CaCu2Al2 (P4/nmm, no. 129)
functional: r2SCAN
atomic volume: 18 Å³ per atom

Li2YScAg2In2 (P-4m2, no. 115)
functional: r2SCAN
reflectance at 450 nm: 46 %
reflectance at 550 nm: 47 %
reflectance at 633 nm: 48 %
reflectance at 650 nm: 48 %

BaCdSbI (R-3m, no. 166)
functional: r²SCAN+rVV10
I NQCC (absolute value): 15.3 MHz
maximum iodine nuclear quadrupole resonance (NQR) frequency: 4.58 MHz

CsRbNa2Br4 (P2/m)
functional: r²SCAN+rVV10
electric field gradient V_zz at Cs: -8.40 ×10²¹ V/m²
Cs quadrupolar asymmetry parameter η_Q: 0.23
Cs NQCC (absolute value): 0.696 MHz
maximum cesium nuclear quadrupole resonance (NQR) frequency: 0.148 MHz
electric field gradient V_zz at Rb: -4.14 ×10²¹ V/m²
Rb quadrupolar asymmetry parameter η_Q: 0.20

Ba2Zn3Al4Ge (P-4m2, no. 115)
functional: r2SCAN
absorptive part of the interband relative permittivity at 0.5 eV: 83
absorptive part of the interband relative permittivity at 0.75 eV: 50
absorptive part of the interband relative permittivity at 1 eV: 27
absorptive part of the interband relative permittivity at 1.25 eV: 17
absorptive part of the interband relative permittivity at 1.5 eV: 19
absorptive part of the interband relative permittivity at 2 eV: 22

Ni4Rh4Cu (I4/mmm)
functional: r2SCAN
electric field gradient V_zz at Cu: -0.71 ×10²¹ V/m²
Cu quadrupolar asymmetry parameter η_Q: 0.00
Cu NQCC (absolute value): 3.80 MHz
maximum copper nuclear quadrupole resonance (NQR) frequency: 1.90 MHz

MgMnRh4Al2 (P4/mmm)
functional: r2SCAN
average Bader volume of Mg: 4.7 Å³
average Bader volume of Mn: 9.9 Å³
average Bader volume of Rh: 20.7 Å³
average Bader volume of Al: 5.9 Å³

Sr3Si5 (P-62m, no. 189)
functional: r2SCAN
real part of the relative permittivity at 633 nm: 11
imaginary part of the dielectric constant at a wavelength of 633 nm: 13